aqueous conversion of [CoBr2(H2O)4] (octahedral, quartet) to [CoBr2(H2O)2] (tetrahedral, quartet), balancing H2O in the liquid state
functional: ωB97M-V/SMD//B3LYP-D4 with no outer waters
remark: not checked against measurements
ΔG⦵ at 25 °C: 0.9 kJ mol⁻¹

Mo (Im-3m), C-Cl pair (interstitial C and Cl on Mo's site), 108-site supercell
functional: RPBE on rescaled r²SCAN geometries
remark: not checked against measurements; the interaction reaches far, so further shells and periodic images may matter
E_b of the most stable configuration found (E_b > 0 for attraction): 0.708 eV

isolated Co adatom on Ru(0001) covered with 0.25 ML of N
functional: transition-state theory on RPBE with PBEsol's prefactor
remark: not checked against measurements; the added element's arrangement is assumed
site-to-site jump frequency per path along the easiest direction at 25 °C: 1.3e+06 s⁻¹
site-to-site jump frequency per path along the easiest direction at 100 °C: 2.7e+07 s⁻¹
site-to-site jump frequency per path along the easiest direction at 250 °C: 8.9e+08 s⁻¹
site-to-site jump frequency per path along the easiest direction at 400 °C: 6.1e+09 s⁻¹

InGaZnO4 in the amorphous phase, Zn atom (bonded to 4 O; to 5 O without the defect; 3.60 Å from the defect) at an O vacancy with one H 2.3 Å away (charge -1; as H on metal; the missing O was bonded to 3 In and 1 Ga; the metals nearest to the vacant site are In at 1.9 Å, In at 1.9 Å, Ga at 2.1 Å, In at 2.6 Å and Ga at 3.6 Å)
functional: r2SCAN
remark: such values missed their lab check; a learned potential made the glass; it may ionize in a larger cell; metals trap two of the electrons, and in HSE06 such forms are almost never as stable as charge +1
⁶⁷Zn NQCC (C_Q): 30.4 MHz
EFG tensor asymmetry: 0.55

Ir(111) (clean surface), ordered monolayer of the thiol C11H25NS (R-SH → RS* + ½ H2, R = 11-aminoundecyl), 5.24 × 10¹⁴ molecules/cm², 1 per cell
functional: optB88-vdW on rev-vdW-DF2 geometries
remark: this kind of calculation missed its lab check; such changes were mostly too negative; noisy by about 0.05 eV
Φ_coated − Φ_uncoated: -2.61 eV

hydrolytic Si–N scission mediated by aqueous NH3 in a Si(NH2)2(OH)-N(SiH3)2 cluster representing silicon nitride, associative pathway, 3 additional explicit waters, etchant concentration 1 mol/L
functional: r²SCAN-D4/SMD//B3LYP-D4
remark: this method missed its lab check; the change with temperature is unreliable; probably overstates the barrier, as another protonated group would leave first; ωB97M-V's Si-N barriers are far below those from measured etch rates
base-10 logarithm of the per-bond Eyring rate in s⁻¹ at 80 °C and an etchant concentration of 1 mol L⁻¹: 1.2

wurtzite GaN (P63mc), Cd on Ga's site next to Zn on Ga's site, charge -1, spin 1/2, about C1 symmetry, nucleus: N with 3 Ga at 1.92 to 1.93 Å and 1 Zn at 2.02 Å, 3.07 Å from the atom with the most spin
functional: HSE06
remark: the sign means little, as η is near 1
C_Q(¹⁴N): -0.34 MHz
asymmetry parameter of the electric-field-gradient (EFG) tensor: 0.99

sixth transition state in the aqueous cleavage of the Si-N bond of Si(NH2)2(OH)-NHSiH3 (a cluster model of silicon nitride) by HF with acetic acid, 3 further explicit waters, etchant at 1 mol/L, its parts already together, associative path; at this point: Si-N breaks
functional: B3LYP-D4/C-PCM
silicon–nitrogen separation along the bond to the leaving group: 2.683 Å
imaginary frequency magnitude: 87 cm^-1

gallium(III) arsenide, W in an interstitial position, charge +2, spin 1, about C3v symmetry, nucleus: Ga with 4 As at 2.44 to 2.50 Å, 4.69 Å from the atom with the most spin, mean of 3 alike
functional: DD-PBE0 on HSE06 geometries
remark: the isotropic part lacks core polarization
A_iso(⁶⁹Ga): -7.45 MHz
dipolar hyperfine coupling T(⁶⁹Ga) (A∥ = A_iso + 2T): -0.37 MHz

the reaction CH3CHCHNCH3* → CH3CCHNCH3* + H* on Al/Cu-terminated θ-CuAl2(101)
functional: r²SCAN+rVV10//rev-vdW-DF2
remark: the same calculation in rev-vdW-DF2 missed its lab check
E_a from the adsorbed reactant: 0.87 eV

the aqueous oxidation of the Si-C bond of SiF3-CH2SiH3 (a cluster model of SiC or SiCO) by H2O2, 3 further explicit waters, etchant at 1 mol/L, multistep oxidation
functional: ωB97M-V/SMD//B3LYP-D4
remark: this method missed its lab check
electronic energy of the reactant complex relative to the isolated reactants: -21.2 kJ mol⁻¹
ΔE_elec of TS1 (Si–O formation, H transfer) vs. separated reactants: -7.4 kJ mol⁻¹
electronic energy of the adduct intermediate relative to the separated reactants: -10.6 kJ mol⁻¹
ΔE_elec of the product complex vs. separated reactants: -347.4 kJ mol⁻¹

V_O+H defect, one H occupying the O vacancy, in amorphous In2O3 (cells of 150 atoms), averaged over sites
functional: HSE06 (relaxed in HSE06)
remark: a learned potential made the glass; not checked against measurements; leaves out levels buried in the valence band, so may be too shallow; some of its traps are shallow in r2SCAN, and may ionise in a larger cell
filled Kohn-Sham defect level relative to the conduction band minimum, charge -1: -0.48 eV

amorphous ternary oxide containing indium and gallium in a mole ratio of 1 to 1, In atom (bonded to 5 O; 2.93 Å from the defect) at an O vacancy (charge +2; the missing O was bonded to 3 In; nearest metals In at 2.7 Å, In at 2.7 Å, Ga at 2.8 Å, In at 2.9 Å and In at 3.2 Å)
functional: LAK on r²SCAN geometries
remark: such values missed their lab check, which had only other elements; a learned potential made the glass
¹¹⁵In NQCC (C_Q): 258 MHz

bare Si(100), with buckled dimers (p(2×2)), one impact of a neutral 50 eV Ar atom, incident at 30° from the normal, on a line that passes 0.69 Å from Si at the top and 1.27 Å from Si 1.4 Å below the top, slab at 0 K, at the moment of the greatest force on the projectile
functional: RPBE on r²SCAN geometries
remark: not checked against measurements; one trajectory, not a mean
E_pot − E_pot(slab at rest, projectile at ∞): 17.58 eV

amorphous ternary oxide containing gallium and zinc in a mole ratio of 2 to 1, Ga atom (bonded to 4 O; to 5 O without the defect; 2.42 Å from the defect) at an O vacancy (charge 0; the missing O was bonded to 2 Ga and 1 Zn; nearest metals Zn at 1.6 Å, Ga at 1.7 Å, Ga at 2.4 Å, Ga at 3.1 Å and Ga at 3.2 Å)
functional: r2SCAN
remark: not checked against measurements; a learned potential made the glass; with the core hole its sign may differ
Ga 1s XPS binding energy shift (initial-state approximation) referenced to the mean of all Ga sites in the defect-free film: 0.60 eV
initial-state ΔBE(Ga 1s) vs. the same atom without the defect: 0.34 eV

Sc2O3 glass, one triplet O2 molecule, saddle-point configuration at one amorphous cell's bottleneck, nearest atom 1.57 Å from the bottleneck center in the gas-free matrix, minimum penetrant–matrix distance O–Sc 2.22 Å
functional: r²SCAN+rVV10
remark: a learned potential made the glass; bonds of the glass change; the search can miss sites where the gas takes an electron or reacts; for the intact gas, which may also react with the glass; what the saddle joins is unconfirmed; the gas is partly an ion, which semilocal DFT favours; some of the gas's spin passes to the glass; a lower path may be missing; the top is approximate, as no saddle converged
net AIM charge on the molecule: -0.71 e
retained fraction of the free molecule's spin moment, m/m_free: 0.59
molecular bond length: 1.334 Å
max. atomic displ. (host atoms): 1.11 Å
ΔE_strain of the amorphous host: 2.33 eV

aqueous [Ca(NO3)(OH)(H2O)4], octahedral, singlet, ligand bound by 1 O; ligand, in any protonation state: nitrate
functional: ωB97M-V/SMD//B3LYP-D4 with 12 explicit outer waters
remark: a species may have a lower form
intrinsic atomic orbital charge summed over the explicit outer waters: 0.06 e

O vacancy near the interface of HfO2/SiO2 on the (110) surface of Si, 0.5 Å into the amorphous SiO2 from interface 1, the upper (110) face of Si against SiO2, total charge 0, reaction: Si-Si + H2O → Si-OH + H-Si
functional: r²SCAN + transition-state theory with a kT/h prefactor
remark: one path at one site in one model; more than one step, with one saddle converged; not checked against measurements
log10 k_f (k_f in s⁻¹, ZPE-corrected) at 125 °C: -22.8
log10 k_f (k_f in s⁻¹, ZPE-corrected) at 400 °C: -8.0
base-10 logarithm of the reverse rate constant (s⁻¹) including zero-point energy at 125 °C: -32.4
base-10 logarithm of the reverse rate constant (s⁻¹) including zero-point energy at 400 °C: -13.7

gas-phase ligand-exchange reaction Nb(CH3)3Cl2 + SiH3N(CH3)2 → Nb(N(CH3)2)(CH3)2Cl2 + SiH3CH3
functional: PW6B95-D3(BJ)//ωB97X-D3(BJ)
remark: not checked against measurements
Δ‡H at 298 K (singlet PES, referenced to separated reactants): 64.4 kJ mol⁻¹

rutile stannic oxide (#136), substitutional In on the Sn site neighboring substitutional In on the Sn site, charge +1, spin 3/2, about C1 symmetry, nucleus: O with 2 Sn at 2.16 to 2.17 Å and 1 In at 2.29 Å, 2.93 Å from the atom with the most spin
functional: r²SCAN on HSE06 geometries
remark: a lower, rearranged state exists; a state with opposed spins is lower; the ground state is unsure; in a test radical the isotropic part was over 25% off the all-electron value
isotropic ¹⁷O hyperfine constant A_iso: -27.1 MHz
anisotropic ¹⁷O hyperfine coupling constant b (A∥ = a + 2b): -34.6 MHz

monoclinic gallium(III) oxide, substitutional Ca on the Ga site neighboring substitutional F on the O site, charge +1, spin 1/2, on the O site with 3 Ga at a mean 1.91 Å and the Ga site with 6 O at a mean 2.00 Å, about C1 symmetry, nucleus: O with 3 Ga at 1.86 to 1.95 Å, 2.78 Å from the atom with the most spin
functional: PBEsol on HSE06 geometries
isotropic ¹⁷O hyperfine constant A_iso: -4.31 MHz
anisotropic ¹⁷O hyperfine coupling constant b (A∥ = a + 2b): -10.8 MHz
oxygen-17 quadrupole coupling constant (QCC): 5.91 MHz
net unpaired spin inside the atomic Voronoi polyhedron: 0.067 electrons

zinc-blende SiGe, substitutional Cd on the Si site, an ordered alloy, charge -1, spin 1/2, about Cs symmetry, nucleus: Ge with 3 Si at 2.36 to 2.39 Å and 1 Cd at 2.52 Å, 4.14 Å from the atom with the most spin, mean of 2 alike
functional: PBEsol on HSE06 geometries
remark: sensitive to the k-mesh; the isotropic part lacks core polarization
isotropic ⁷³Ge hyperfine constant: -2.83 MHz
⁷³Ge anisotropic hf coupling A_aniso (A∥ = A_iso + 2A_aniso): -1.79 MHz

AlI3* → AlI2* + I* on Al/Ir-terminated IrAl(110) with 2.9 preadsorbed CH2CHCH2 per nm², supercell area of 1.02 nm²
functional: optB88-vdW//rev-vdW-DF2
remark: the same calculation in rev-vdW-DF2 missed its lab check on clean surfaces' barriers; the saddle has no imaginary mode on a rigid slab
E_a from the adsorbed reactant: 0.31 eV
transition-state energy relative to the gas-phase reactant: -2.25 eV
coverage-induced shift of the transition-state energy from its clean-surface value, both relative to the gas phase: 0.89 eV

hydrogen impurity at a Σ13 (510)/[001] symmetric tilt grain boundary in face-centered cubic copper, interstitial solute, N/A = 3.07 nm⁻²
functional: r²SCAN + Landauer transport
remark: this method missed its lab check on pure metals' clean boundaries; may not be converged
additional specific resistance due to the solute: 0.080 fΩ m²
AR: 0.192 fΩ m²
average electron reflection coefficient: 17.8 %
G/A (Landauer): 0.9281 ×10¹⁵ S/m²

bare 4H-SiC(11-20), C atom (bonded to 3 H and N; the higher in binding energy of 2 such) of intact adsorbed SiMe3(NMe2), coverage 0.93 per nm²
functional: r²SCAN ΔSCF on r²SCAN+rVV10 geometries
remark: its lab check passed, but had no case like this; at best metastable, as a reacted form is lower
C 1s core ionization energy (relative to the vacuum level of the surface with no adsorbate, calibrated using one experimental peak): 291.31 eV
XPS chemical shift of C 1s from the substrate component: 3.50 eV
initial-state part of BE(C 1s) − BE(substrate C 1s): 2.06 eV
final-state contribution to the C 1s core-level shift relative to the substrate peak: 1.44 eV

corundum (aluminum oxide), substitutional Zn on the Al site neighboring an O monovacancy, charge 0, spin 1/2, about C1 symmetry, nucleus: Al with 5 O at 1.79 to 1.98 Å, 2.79 Å from the atom with the most spin
functional: r²SCAN on HSE06 geometries
remark: the isotropic part lacks core polarization
a_iso(²⁷Al): 21.9 MHz
²⁷Al anisotropic hyperfine constant b (A∥ = a + 2b): 4.76 MHz

amorphous mixed oxide of indium, gallium and zinc in the atomic proportions 2:3:1, Ga atom (bonded to 4 O; 3.65 Å from the defect) at an O vacancy (charge +2; the missing O was bonded to 2 Ga and 1 Zn; nearest metals Zn at 2.2 Å, In at 2.5 Å, Ga at 2.7 Å, Ga at 3.0 Å and Zn at 3.2 Å)
functional: r2SCAN
remark: such values missed their lab check; a learned potential made the glass
⁷¹Ga quadrupolar coupling constant C_Q: 5.4 MHz
EFG tensor asymmetry: 0.77

HZO (#7), substitutional Mg on the Hf site neighboring substitutional Y on the Hf site, polar orthorhombic phase, Hf and Zr in alternate (001) planes, charge 0, spin 1/2, about C1 symmetry, nucleus: Hf with 8 O at 2.04 to 2.63 Å, 2.63 Å from the atom with the most spin
functional: PBEsol on HSE06 geometries
remark: a lower, rearranged state exists; the isotropic part lacks core polarization
isotropic hyperfine coupling constant of ¹⁷⁷Hf: -7.85 MHz
axial part (A∥ − A_iso)/2 of the ¹⁷⁷Hf hyperfine tensor: -0.23 MHz

amorphous ternary oxide containing indium and gallium in a mole ratio of 2 to 1, O atom (bonded to 4 In; 2.57 Å from the defect) at interstitial H (charge +1; as a hydroxyl; nearest metals In at 2.5 Å, In at 2.7 Å, In at 2.7 Å, In at 2.8 Å and In at 2.9 Å)
functional: r2SCAN
remark: not checked against measurements; a learned potential made the glass; without the cell's charged background, about 0.2 eV higher per unit of positive charge; with the core hole its sign may differ
O 1s XPS binding energy shift (initial-state approximation) referenced to the mean of all O sites in the defect-free film: 0.16 eV
initial-state ΔBE(O 1s) vs. the same atom without the defect: 0.03 eV

N vacancy close to the Al0.25Ga0.75N(0001)/Al2O3 interface, Ga-face Al0.25Ga0.75N(0001)/Al2O3, interface no. 1, 1.5 Å on the Al0.25Ga0.75N side
functional: r2SCAN
remark: one site in one model; a metastable level in HSE06; the defect moves or rebonds away from this site; the same calculation in HSE06 missed its lab check
E(+2/+1) − E_V, with E_V of Al0.25Ga0.75N: 1.03 eV

amorphous ternary oxide containing indium and zinc in a mole ratio of 1 to 2, O atom (bonded to 3 In and 1 Zn; 2.44 Å from the defect) at an O vacancy (charge 0; the missing O was bonded to 1 In and 3 Zn; nearest metals Zn at 1.5 Å, Zn at 1.7 Å, Zn at 1.8 Å, In at 2.8 Å and In at 2.9 Å)
functional: HSE06 on r²SCAN geometries
remark: such values missed their lab check; a learned potential made the glass; the sign means little, as η is near 1
oxygen-17 quadrupolar coupling C_Q: 2.93 MHz

clean m-ZrO2(-111), Si atom (bonded to O and 3 C) of intact adsorbed SiMe3(OMe), θ = 0.75 nm⁻²
functional: HSE06 ΔSCF on r²SCAN+rVV10 geometries
remark: not checked against measurements; at best metastable, as a reacted form is lower
core-level Si 2p3/2 binding-energy shift (relative to Si bonded to O and 3 C in gaseous SiMe3(OMe)): 0.37 eV